Calculated properties

Calculations on stannite Cu2HgGeS4 in I-42m with r²SCAN yield a lattice parameter a of 5.507 angstrom, a length of lattice vector c of 10.49 angstrom, a volumetric mass density of 5.515 g/cm3, a mean nearest-neighbor separation of 2.304 angstrom and an average bond length from Cu to its 4 closest atoms of 2.299 angstrom. In the lab, it shows a = 5.487, c = 10.543 Å (stannite, 300 K) and a density of 5.5339 g/cm³ (tetragonal, low-temperature modification, X-ray density).